Simulation summary

Formula & Space group & Case & Theory & Result \\
\hline
ordered Ga$_{0.25}$Al$_{0.75}$As & P-4m2 & - & DFT (PBE) & volume 24 Å³ per atom \\
ZrPtNi$_{2}$Si$_{4}$ & Pm & +3% [010]/[001] shear strain & r2SCAN meta-GGA & mean distance to the nearest neighbour 2.359 Å; shortest distance from Si to its first shell of neighbours 2.251 Å; longest distance from Si to its first shell of neighbours 2.866 Å \\
Hf2FePt3 & R-3m & - & DFT (PBEsol) & lattice constant a 5.242 Å; lattice constant c 12.18 Å; density 17.16 g/cm³; mean distance to the nearest neighbour 2.661 Å \\
HgNb2 & P63/mmc & - & DFT (PBEsol) & density of states within about 0.2 eV of the Fermi level 0.598 states/eV per atom \\
CdHg2SeTe2 & P3m1 & - & Stillinger-Weber (force field) & lowest optical phonon at the zone centre (negative if imaginary) 36.66 cm⁻¹ \\
Hf2ZrTiO8 & Pm & -2.4% biaxial strain in the (001) plane & r2SCAN0 & calculated band gap 5.7 eV \\
Zr4CN3 & Cmmm & - & MACE-MPA-0 (machine-learned potential) & formation energy -1.6 eV per atom \\
ordered In$_{0.4}$Sc$_{0.2}$Al$_{0.4}$N & R3m & - & rVV10 & electron effective mass 0.18 electron masses \\